crystal & space group & theory & remark & formation energy [eV/atom] \\
\hline
ordered Ge$_{0.25}$Si$_{0.75}$ & #12 & r2SCAN+rVV10 & - & 0.01 \\
ordered Sc$_{0.5}$Al$_{0.5}$N & #129 & MACE-MPA-0+D3(BJ) (machine-learned potential) & - & -1.64 \\
Mo4IrRh3 & I4/mmm & LDA & doubtful: it includes the strain energy of another functional's geometry & -0.23 \\
MgAg$_2$SnS$_4$ & #111 & r2SCAN & - & -0.66 \\
YGaSe2 & R-3m & SCAN & doubtful: it includes the strain energy of another functional's geometry & -1.39 \\
Rb$_3$Ag$_2$I$_5$ & #71 & r2SCAN & - & -1.26 \\
CrCo$_3$ & #221 & PBEsol & - & 0.01 \\
IrAl$_2$ & #225 & SevenNet-0 (machine-learned potential) & - & -0.70 \\
KGeO$_6$I & #149 & PBEsol & - & -1.18 \\
MnNiPtAl & #216 & LDA & - & -0.49 \\
MnPtCu2 & I4/mmm & RPA@PBEsol & doubtful: it includes the strain energy of another functional's geometry & -0.27 \\
Pt$_3$In$_4$ & #65 & HSE06 & doubtful: it includes the strain energy of another functional's geometry & -0.59 \\
ordered Sn$_{0.125}$Ge$_{0.875}$ & #115 & rMS-RPBEl & - & 0.03 \\
thortveitite-type indium digermanate & #12 & WC & doubtful: it includes the strain energy of another functional's geometry & -1.67 \\
Cs$_4$AuBr$_3$ & #65 & PBEsol & - & -1.45 \\
trisodium nitride & #221 & r2SCAN & - & 0.20 \\
Ga$_3$B$_2$As$_5$ & #119 & r2SCAN+rVV10 & - & -0.15 \\
Ba$_2$CaB$_2$O$_6$ & #12 & LDA & doubtful: it includes the strain energy of another functional's geometry & -3.23 \\
Ga$_5$N$_4$As & #44 & r2SCAN+rVV10 & - & -0.46 \\
thallium(I) hexafluoroantimonate & #12 & PBEsol & - & -2.24 \\
Ba$_2$MgS$_2$I$_2$ & #139 & r2SCAN & - & -2.15 \\
Zr$_2$PtIrSi$_2$ & #31 & r2SCAN & - & -1.22 \\
niobium indium carbide MAX phase & - & HSE06 & - & -0.58 \\
BeCdSe$_2$ & #26 & PET-OMAD-S (machine-learned potential) & - & -0.64 \\
Ga3AlPAs3 & Amm2 & LDA & doubtful: it includes the strain energy of another functional's geometry & -0.37 \\
SrRhAl$_4$Si$_2$ & #123 & MS2 & - & -0.50 \\
La3SbTe2 & Immm & r2SCAN+D3(BJ)+SOC & doubtful: it includes the strain energy of another functional's geometry & -1.77 \\
TaTiMo$_2$Si$_4$ & #6 & PBEsol & - & -0.51 \\
TaNbPt2 & C2/m & AM05 & doubtful: it includes the strain energy of another functional's geometry & -0.64 \\
Pd3Si2 & P-3m1 & PBEsol & - & -0.54 \\
MgHg4SeTe4 & Imm2 & r2SCAN+rVV10 & - & -0.37 \\
ordered In$_{1.5}$Al$_{0.5}$P & #72 & LDA & doubtful: it includes the strain energy of another functional's geometry & -0.03 \\